Simulation summary

a-InGaZnO4, In atom (bonded to 5 O; 3.89 Å from the defect) at an O vacancy (charge +2; the missing O was bonded to 2 In and 1 Zn; nearest metals In at 1.9 Å, In at 2.3 Å, Zn at 2.4 Å, Ga at 3.4 Å and Ga at 3.5 Å)
functional: HSE06 on r2SCAN geometries
remark: such values missed their lab check, which had only other elements; a learned potential made the glass; includes a lasting rearrangement of the glass
¹¹⁵In C_Q: 129 MHz

amorphous SiO2 surface model (OH coverage = 4.1 nm⁻²), band of the torsion of OH bonded to Si (one mode per cell) at the reacting site before the step O-H* + SiMe2(NMe2)2 → O-SiMe(NMe2)2* + CH4, cell area 1.5 nm²
functional: PBEsol
remark: such values missed their lab check in r2SCAN+rVV10; one small patch, and a learned potential made the glass; less sure, as it couples to atoms that were held
harmonic wavenumber: 566 cm^-1